DFT results

Task: estimate the rVV10 result for trigonal ZrHf₂S₃Se₃ in P3m1 (in the unit cell of ZrPt₂S₃Se₃).
Answer: lowest zone-center optical phonon frequency (negative if imaginary) 35.90 1/cm

Q: What does r2SCAN give for tetragonal Ag₂CdTiTe₄ in I4̄2m?
A: The lowest zone-center optical phonon frequency (negative if imaginary) is 31.15 1/cm.

Q: What does PBEsol give for hexagonal Ta₄C₂SiGe in P6̄m2?
A: The lowest zone-center optical phonon frequency (negative if imaginary) is 81.51 1/cm, the ab-plane electron-phonon resistivity at 300 K is 17.54 μΩ·cm, the phonon-induced electrical resistivity in the c direction at 300 K is 17.64 μΩ·cm, the electron-phonon coupling strength λ is 0.361 and the average distance an electron travels between collisions at 300 K is 8.984 nm.

Q: What does PBEsol give for chalcopyrite AgGaS2 in I-42d (+1.5% uniaxial strain along [001])?
A: The lowest zone-center optical phonon frequency (negative if imaginary) is 36.50 1/cm.

Task: estimate the PBEsol result for stannite silver zinc tin sulfide (+0.5% isotropic strain within the (001) plane).
Answer: lowest zone-center optical phonon frequency (negative if imaginary) 44.42 1/cm

Task: estimate the PET-OMat-S (machine-learned potential) result for tetragonal SrCuPtGa₂ in I4̄m2.
Answer: lowest zone-center optical phonon frequency (negative if imaginary) 16.84 1/cm

Task: estimate the r2SCAN result for monoclinic ordered Ge₀.₆₂₅Si₀.₃₇₅ in Cm.
Answer: lowest zone-center optical phonon frequency (negative if imaginary) 75.52 1/cm

Q: What does r2SCAN+D3(BJ) give for monoclinic TiMoReS₆ in Cm (at a pressure of 3 GPa)?
A: The lowest zone-center optical phonon frequency (negative if imaginary) is 120.4 1/cm.

Task: estimate the PBEsol result for Y3AuNiCuAl3 in P-6.
Answer: lowest zone-center optical phonon frequency (negative if imaginary) 95.07 1/cm, ab-plane electron-phonon resistivity at 300 K 47.33 μΩ·cm, phonon-induced electrical resistivity in the c direction at 300 K 28.37 μΩ·cm, electron-phonon coupling strength λ 0.410 and average distance an electron travels between collisions at 300 K 4.353 nm

Q: What does PET-OMAD-S (machine-learned potential) give for CaPdAgSi2 in I-4m2?
A: The lowest zone-center optical phonon frequency (negative if imaginary) is 106.2 1/cm.

Q: What does HSE06 give for C54-titanium disilicide (+2.4% [100] uniaxial strain, lateral dimensions fixed)?
A: The lowest zone-center optical phonon frequency (negative if imaginary) is 179.1 1/cm.

Task: estimate the r2SCAN result for InGaB2N4 in Amm2 (+3.6% uniaxial strain along [010], other dimensions held).
Answer: lowest zone-center optical phonon frequency (negative if imaginary) -274.0 1/cm, one-third of the trace of the high-frequency dielectric tensor 6.025 and zero-frequency electronic refractive index (directional average) 2.455